Q: What does PET-OMat-S (machine-learned potential) give for tetragonal Ti$_{3}$CoRh$_{2}$ (space group P4/mmm, No. 123)?
A: The formation energy is -0.63 eV/atom.

Task: estimate the PBEsol result for MoNb2Al9 (space group Fmmm).
Answer: volume 15.4 Å³/atom

Task: estimate the r2SCAN result for trigonal Li$_{4}$Se$_{3}$S (space group P3m1, No. 156) (+5.4% shear strain between [0001] and [11-20]) (remark: without LO-TO splitting).
Answer: highest zone-center phonon frequency 357 cm-1

Task: estimate the EAM (force field) result for tetragonal AuAgCu$_{2}$ (space group P4/mmm, No. 123).
Answer: bulk modulus 126 GPa

Task: estimate the PBEsol result for tetragonal Al$_{8}$Cu$_{3}$Ir (space group P422, No. 89).
Answer: density of states within about 0.4 eV of the Fermi level 0.378 states/eV per atom, shear modulus (Hill average) 46.09 GPa, Young's modulus (Hill average) 122.4 GPa, highest zone-centre vibration of the computed cell 341.7 cm⁻¹, Poisson's ratio (Hill average) 0.328 and longitudinal speed of sound in a polycrystal 5.674 km/s

Task: estimate the r2SCAN result for Zr3TiO (space group Pm-3m).
Answer: formation energy -1.17 eV/atom

Task: estimate the PBEsol result for BaWAs3 (space group C2/m).
Answer: density of states within about 0.2 eV of the Fermi level 0.424 states/eV per atom, shear modulus (Hill average) 20.06 GPa, Young's modulus (Hill average) 52.30 GPa, Poisson's ratio (Hill average) 0.304, longitudinal speed of sound in a polycrystal 3.308 km/s and transverse speed of sound in a polycrystal 1.756 km/s

Task: estimate the HSE06 result for monoclinic BaSiTe$_{3}$ (space group C2/m, No. 12).
Answer: formation energy -0.86 eV/atom

Task: estimate the LDA result for SrYAl4 (space group F-43m) (-1% biaxial strain in the (110) plane).
Answer: volume 20.2 Å³/atom

Q: What does r²SCAN+rVV10 give for trigonal LaMnSbO$_{6}$ (space group P312, No. 149)?
A: The net magnetic moment is 0.33 μB/atom.

Task: estimate the TASK result for rhombohedral KRhSe$_{2}$ (space group R3m, No. 160).
Answer: mean electron effective mass 0.49 m_e

Q: What does MS1 give for indium monotelluride-II (+3% shear strain between [001] and [110])?
A: The density of states within about 0.2 eV of the Fermi level is 0.456 states/eV per atom, the mean Fermi velocity is 10.19 10⁵ m/s, the energy relative to the unstrained cell is 1.639 meV/atom and the shear stress is 0.519 GPa.